Sr2Pd [I4/mmm] by DFT (PBEsol) (remark: doubtful) -> near-Fermi-level density of states (DOS, window half-width ≈ 0.2 eV) 0.613 states/eV per atom, average electron speed at the Fermi level 3.811 10⁵ m/s
IrAl5 [Pmmm], +0.8% biaxial strain in the (010) plane by HISS -> near-Fermi-level density of states (DOS, window half-width ≈ 0.2 eV) 0.294 states/eV per atom, strain energy E_s 1.257 meV/atom, mean in-plane normal stress in the tension-positive convention 1.568 GPa
TaFe2Rh [I4/mmm] by DFT (LDA) -> near-Fermi-level density of states (DOS, window half-width ≈ 0.2 eV) 1.294 states/eV per atom, average electron speed at the Fermi level 2.442 10⁵ m/s, spin polarisation of the electronic states near the Fermi level -24.11 %, maximum local spin moment 1.894 μB
BaIn2 [Imma], +1.5% biaxial strain in the (001) plane, other dimensions held by hybrid DFT (HSE06) -> near-Fermi-level density of states (DOS, window half-width ≈ 0.2 eV) 0.158 states/eV per atom, strain energy E_s 3.593 meV/atom, mean in-plane normal stress in the tension-positive convention 1.113 GPa
Hg2B [P-3m1] by DFT (LDA) -> near-Fermi-level density of states (DOS, window half-width ≈ 0.2 eV) 0.356 states/eV per atom
InGa2AlAs4 [C2/m] by OFR2 -> near-Fermi-level density of states (DOS, window half-width ≈ 0.2 eV) 0.377 states/eV per atom
Ba2Zn2GeSn [P-6m2] by MS2 -> near-Fermi-level density of states (DOS, window half-width ≈ 0.2 eV) 0.290 states/eV per atom
V2MoRh [P4/mmm] by r2SCAN+SOC -> near-Fermi-level density of states (DOS, window half-width ≈ 0.2 eV) 1.105 states/eV per atom, average electron speed at the Fermi level 3.038 10⁵ m/s